First-principles data

DFT-PBEsol run on rhombohedral In₆WO₁₂ (space group R-3, no. 148), strained +1.8% in shear between [1-100] and [0001] finished: average electron effective mass = 0.24 m0
hybrid DFT (HSE06) run on monoclinic C₁₄H₁₄I₆Sn (space group Cc, no. 9), P = 3 GPa finished: average electron effective mass = 0.28 m0
DFT (LDA) run on rhombohedral boron subarsenide (space group R-3m, no. 166), strained +2.25% in shear between [0001] and [11-20] finished: average electron effective mass = 0.34 m0
rVV10 run on octafluoronaphthalene (C₁₀F₈), P = 0.5 GPa finished: average electron effective mass = 6.20 m0
r2SCAN+D3(BJ) run on tetragonal carbon dioxide (space group P4₂/mnm, no. 136), P = 2 GPa finished: average electron effective mass = 0.76 m0
MS2 run on monoclinic SrCF (space group C2/m, no. 12) finished: average electron effective mass = 0.87 m0
PBEsol+SOC run on YZrSbO6 (space group P312) finished: average electron effective mass = 0.50 m0
hybrid DFT (HSE06) run on Ruddlesden–Popper K₂SrTa₂O₇ finished: average electron effective mass = 0.44 m0